A Ni_Al center in Ti3AlC [R-3m, no. 166] (1-in-7 replacement) was studied in DFT (LDA), where its average DOS within approximately ±0.4 eV of the Fermi level equals 0.687 states/eV per atom.
Within hybrid DFT (HSE06), the (001) surface of KAuS3 [C2/c, no. 15] (t_film = 3.4 Å) is found to have an ionisation energy of 5.50 eV.
Within DFT (r2SCAN), the (11-20) surface of PtNi2Cu3 [P-6m2, no. 187] (t_film = 7.7 Å) is found to have a work function Φ of 4.64 eV.
Bi2InSbTe6 [Imm2, no. 44] was studied in BEEF-vdW, where its theoretical band gap equals 0.00 eV.
A neutral V_Ge center in SnGeSi [P-3m1, no. 164] (vs. pure elements, 24 atoms/cell) was studied in PET-OMat-S (machine-learned potential), where its ΔE_f equals -0.55 eV.
Within DFT-PBEsol, the (001) surface of Ir2Si [Pnma, no. 62] (t_film = 15.3 Å) is found to have a work function Φ of 5.12 eV.
A neutral N vacancy (next to 3 Ti and 3 V) in Hf2Ti2VN5 [R-3m] (40-atom cell, from the pure elements) was studied in DFT-PBEsol, where its ΔE_f equals 1.81 eV.
A Pt_In center in CsCl-type PdIn (1-in-16 replacement) was studied in DFT (r2SCAN), where its average DOS within approximately ±0.4 eV of the Fermi level equals 0.337 states/eV per atom.